Simulation summary

When Sr2CaGaN3 (No. 123) (applied [110]–[001] shear of +5.4%) is calculated with HSE06, the computed band gap is 0.42 eV.

We ran r2SCAN on CaNi2Zn2 (No. 139) and found that its min. optical phonon freq. at Γ (imag. as negative) is 100.8 cm⁻¹.

We ran N12-SX on VRhSn (F-43m) and found that its computed minimum vertical band gap is 1.694 eV.

When W3Ru (Immm) is calculated with PBEsol (remark: without LO-TO splitting), the top zone-centre optical mode is 215 cm⁻¹.